Calculations on Mg4GeSe5 (I4/m) with HSEsol yield a me* of 0.15 m_0. With DFT (PBEsol), we obtain for Ta2Nb5 (I4/mmm) a bulk modulus B of 190 GPa. Calculations on As1 Au2 Cs3 Na1 P1 (Pm) with DFT (r2SCAN) yield a calculated bandgap energy of 0.54 eV. With mBEEF, we obtain for As2 Bi1 H3 Sr3 Zn3 (R3) (at a pressure of 2.5 GPa) a calculated bandgap energy of 1.37 eV.